| Compound | Symmetry | Theory | Remark | Formation energy per atom [eV per atom] | experiment |
|---|---|---|---|---|---|
| Pd$_5$AgTe | P4/mmm | GAM | - | -0.16 | - |
| Na$_2$SbO$_3$F | I4mm | RPA@r2SCAN | - | -1.99 | - |
| Ca3AsIBr2 | P4/mmm, No. 123 | GGA-PBEsol | - | -1.78 | - |
| ordered AlP$_{0.75}$Sb$_{0.25}$ | P3m1 | WC | - | -0.42 | - |
| TaNi6Sn | P4/mmm | GGA-PBEsol | - | -0.31 | - |
| RbCsY$_2$Se$_4$ | P$\bar{6}$m2 | vdW-DF3-opt2 | doubtful: it includes the strain energy of another functional's geometry | -1.81 | - |
| Co$_2$P$_2$SeS | P2$_1$ | r2SCAN+rVV10 | - | -0.57 | - |
| NbIrCu4 | F-43m | GGA-PBEsol | - | -0.14 | - |
| LaTiAs2 | R-3m | rMS-RPBEl | - | -1.18 | - |
| Pb$_3$Cl$_3$I$_2$Br | R3 | rVV10 | - | -1.18 | - |
| CsAgSiF$_6$ | P312 | PET-MAD-S 1.6 (machine-learned potential) | - | -2.94 | - |
| LaN | P6$_3$/mmc | HSE | - | -1.34 | LaN (Fm-3m): formation enthalpy = -72 kcal/mol (298 K) |
| Hf2Nb2CN3 | P4mm | OFR2 | doubtful: it includes the strain energy of another functional's geometry | -1.48 | - |
| ordered Ga$_{0.625}$Al$_{0.375}$As | Amm2 | HSE | - | -0.52 | - |
| ZnInGaSnN$_4$ | Pm | GGA-PBEsol | - | -0.11 | - |
| MoP$_2$ | C2/m | PET-OMAD-S (machine-learned potential) | - | -0.64 | - |
| LuAsO$_4$ | P4/nbm | AM05 | - | -2.21 | - |
| La$_2$Se$_3$ | Fddd | GGA-PBEsol | - | -1.92 | La2Se3 (cubic, I-43d): formation enthalpy = -933 kJ/mol (298 K) |
| Cs$_3$As | Fm$\bar{3}$m | AM05 | - | -0.43 | - |
| TiV$_2$Ga$_4$ | I4/mmm | SevenNet-l3i5 (machine-learned potential) | - | -0.31 | - |
| CaZn$_2$GaAl | I$\bar{4}$m2 | r²SCAN | - | -0.36 | - |
| BaAl2S4 | Cccm | AM05 | doubtful: it includes the strain energy of another functional's geometry | -1.43 | - |
| VWRhAg | Pmmm | DFT-LDA | - | 0.17 | - |
| ordered RhSn$_{1.5}$Ge$_{0.5}$ | Fmm2 | r²SCAN | - | -0.30 | - |
| ordered MgSe$_{0.5}$Te$_{0.5}$ | R$\bar{3}$m | PET-MAD-S 1.6+D3(BJ) (machine-learned potential) | - | -1.23 | - |
| Mn2RuAl3 | P4/mmm | GGA-PBEsol | - | -0.35 | - |
| BaAg$_2$HfSe$_3$S | P1 | HSE | doubtful: it includes the strain energy of another functional's geometry | -1.19 | - |
| Y$_3$C$_2$ | P$\bar{3}$m1 | MACE-MPA-0 (machine-learned potential) | - | -0.33 | - |
| MgAgO$_2$ | Cmmm | GGA-PBEsol | - | -1.38 | - |
| ordered LiCl$_{0.5}$I$_{0.5}$ | I$\bar{4}$2d | r²SCAN | - | -1.77 | - |
| MoCoAl$_5$ | P4/mmm | optB86b-vdW | - | -0.27 | - |
| TiMo2TaSi4 | Pmm2 | vdW-DF2 | - | -0.04 | - |